First-principles data

* CuFePb (P4/nmm): GGA-PBEsol total magnetic moment per atom 0.76 μ_B/atom
* FeS2I (C2/m): GGA-PBEsol average volume per atom 19.4 Å^3/atom
* 21H-silicon carbide, (0001) biaxial strain, ε = +1%: HSE lattice constant a 3.105 Å, lattice constant c 52.66 Å, ρ 3.181 g cm⁻³, mean NN distance 1.888 Å, minimum first-shell distance around C 1.886 Å, largest C–ligand distance in the first coordination shell 1.898 Å; vs experiment: unstrained SiC (19H, P3m1): a = 3.08, c = 47.85 Å; unstrained SiC (α, P63mc): density 3.15 g/cm³ (single crystal, whisker)
* CaMg₂NiSe₄ (Fmmm): MACE-MPA-0 (machine-learned potential) Hill shear modulus 34.55 GPa, polycrystalline Young's modulus (Hill) 86.63 GPa, frequency of the highest optical mode at Γ in the computed cell 262.8 cm⁻¹, Poisson's ratio (Voigt–Reuss–Hill average) 0.254, longitudinal acoustic velocity (polycrystalline average) 4.788 km/s, polycrystalline shear wave velocity 2.751 km/s
* CsAuTeSe₂ (C2/c): HSE me* 0.27 m_0
* Zr₄ZnCdS (P-1): r²SCAN theoretical band gap Eg 0.00 eV
* HfNi2Ru4Zn (Amm2), -2.25% biaxial strain in the (001) plane: HSE theoretical band gap Eg 0.00 eV
* Mg₃In₂Pb₃ (Immm): PET-OMAD-S (machine-learned potential) (remark: without LO-TO splitting) top zone-centre optical mode 169 cm⁻¹